DFT results

(111)-oriented cubic gold surface (space group Fm3̄m), 7.1 Å film by GGA-PBEsol → average nearest-neighbor distance 2.883 Å, film thickness (nucleus to nucleus) 4.705 Å, shortest nearest-neighbor distance 2.883 Å
(110)-oriented zinc blende tantalum carbide surface, 8.5 Å film by rev-vdW-DF2 (remark: doubtful: it includes the strain energy of another functional's geometry) → surface energy per unit area 2.5 J/m2 [measured: TaC (phase not stated): mean surface energy 1.29 J/m² (1373 K)]
monoclinic ordered Ge₀.₂₅Si₀.₇₅O₂ (space group C2/m), F_O defect (site 1 of 3), 12.5% F by GGA-PBE → a-axis lattice constant 8.785 Å, lattice parameter b 5.608 Å, c 4.450 Å, average distance from the impurity site to the 3 nearest atoms 1.990 Å, relative change in volume per atom 8.121 %
cubic Cs₃SF (space group Pm3̄m) by RPBE → highest Γ-point phonon frequency of the simulation cell 214.9 1/cm
SiSn (space group R3m), neutral Sn vacancy (next to 1 Si and 3 Sn), 32-atom cell by GGA-PBE → DOS within ~0.4 eV of E_F 0.257 states/eV per atom
(112̄0)-oriented trigonal ordered Sc₀.₅Al₀.₅N surface (space group P3m1), 10.0 Å film by HSE → calculated smallest direct gap 3.261 eV
(112̄0)-oriented trigonal magnesium silicon nitride surface (space group P3m1), 4.7 Å film by r²SCAN → VBM depth below vacuum 5.3 eV
(001)-oriented orthorhombic NbPSe surface (space group Immm), 6.2 Å film by r²SCAN → workfunction 5.1 eV
(110)-oriented tetragonal ordered Sn₀.₅Si₀.₅O₂ surface (space group I4₁/amd), 4.6 Å film by GGA-PBE → calculated smallest direct gap 1.732 eV
monoclinic PdPt₃Ge₂Si₂ (space group Pm) by GGA-PBE → cell volume per atom 16 Å³ per atom
(0001)-oriented corundum-type rhodium(III) oxide surface, 9.2 Å film by DFT-LDA → calculated smallest direct gap 0.380 eV [measured: bulk Rh2O3 (III, Pbca): band gap 1.2 eV]
PtHg2GaPb2 (space group R-3m), Ag substituting for Pt, 1 in 4 by GGA-PBE → DOS within ~0.4 eV of E_F 0.378 states/eV per atom
orthorhombic ordered W₀.₅Mo₀.₅Se₂ (space group Pmmn), nanosheet, 2 layers by HSE → VBM depth below vacuum 5.4 eV
Ga3PAsSb (space group P3m1) by GGA-PBEsol → incompressibility 66 GPa
(100)-oriented T′-lanthanum cuprate surface, 7.9 Å film by PET-OMat-S (machine-learned potential) → surface energy per unit area 0.9 J/m2
Al₂Ga₄Se₃S₃, nanosheet by r²SCAN (remark: doubtful: it includes the strain energy of another functional's geometry) → alloy formation energy referenced to the corresponding Ga₂SeS and Al₂SeS sheets -2.105 meV per atom
tetragonal ordered LiCl₀.₅Br₀.₅ (space group P4/mmm), Pb_Li defect (next to 2 Br and 4 Cl), 1 in 16 by GGA-PBE → ΔE_sub 3.7 eV
monoclinic In₈Al₄P₁₀SbAs (space group Cm) by revPBE (remark: doubtful: it includes the strain energy of another functional's geometry) → formation enthalpy -0.3 eV per atom
trigonal Ga₃SbAs₂ (space group P3m1), Va_As⁰ defect (site 1 of 4), 48-atom cell by GGA-PBEsol → mean outward relaxation of the nearest neighbours around the defect -0.358 Å, maximum displacement of a host atom from its unrelaxed position 0.734 Å
(100)-oriented tetragonal HfThSi₂O₈ surface (space group I4̄m2), 6.9 Å film by r²SCAN → electron affinity (EA) 2.7 eV
monoclinic ordered CaHf₀.₅Zr₀.₅Te₃ (space group P2₁/c) by PET-MAD-S 1.6 (machine-learned potential) → Hill-averaged shear modulus G_H 22.47 GPa, Young's modulus E in the Hill approximation 57.60 GPa, highest Γ-point phonon frequency of the simulation cell 203.8 1/cm, E_mix (ref. CaHfTe₃ and CaZrTe₃, both Pnma) -0.720 meV per atom
LiCoO2 (space group P4/mmm), F substituting for O (next to 2 Co and 4 Li), 25% F by GGA-PBE (remark: doubtful) → DOS within ~0.4 eV of E_F 0.699 states/eV per atom, spin polarization near the Fermi level -58.06 %, total magnetic moment per cell 6.315 Bohr magnetons, largest local magnetic moment (spin contribution) 2.441 Bohr magnetons
trigonal YGe₂SbTe₅ (space group P3m1), Te_Sb⁰ defect, 36-atom cell by rev-vdW-DF2 (remark: doubtful: the moment doesn't fit the electron count, so bands are partly filled on this k-mesh) → total magnetic moment per cell 0.556 Bohr magnetons, largest local magnetic moment (spin contribution) 0.111 Bohr magnetons
SnZrS4, sheet by GGA-PBE → electron affinity (EA) 6.3 eV
scheelite-type YVO4 (space group I41/a) by GGA-PBEsol → orientationally averaged electronic relative permittivity ε_r,∞ 5.101, n_∞ (orientational average) 2.259, birefringence n_∥ − n_⊥ relative to the optic axis -0.101 [measured: YVO4 (tetragonal, I41/amd): size of the birefringence 0.23 (single crystal, at 589 nm); YVO4 (zircon type, I41/amd): refractive index 1.98 (at 589 nm, synthetic)]
monoclinic ordered Hf₀.₇₅Zr₀.₁₂₅Ti₀.₁₂₅N (space group Cm) by GGA-PBE → DOS within ~0.4 eV of E_F 0.279 states/eV per atom, E_mix (ref. Hf₃ZrN₄ and Hf₃TiN₄, both Imm2) 2.598 meV per atom
halite (sodium chloride) by SCAN → calculated E_g 5.9 eV [measured: band gap 8.97 eV]
2H-tungsten disulfide (space group P6₃/mmc), nanosheet, 3 layers by rev-vdW-DF2 → conduction-band effective mass 0.58 m_e
(100)-oriented monoclinic LuInO₃ surface (space group C2/m), 5.8 Å film by GGA-PBE → VBM depth below vacuum 6.1 eV
CdZnCl2Br2 (space group Cm), sheet, 1 layer by r²SCAN+D3(BJ) → electron affinity (EA) 3.3 eV
rhombohedral ordered In₀.₂Ga₀.₂Al₀.₆N (space group R3m), Pb_In defect, 1 in 4 by PBEsol+D3(BJ) (remark: doubtful: the moment doesn't fit the electron count, so bands are partly filled on this k-mesh) → total magnetic moment per cell 0.875 Bohr magnetons, largest local magnetic moment (spin contribution) 0.263 Bohr magnetons
(112̄0)-oriented trigonal magnesium germanium nitride surface (space group P3m1), 6.5 Å film by PBE+D3 (remark: doubtful: it includes the strain energy of another functional's geometry) → surface energy per unit area 1.4 J/m2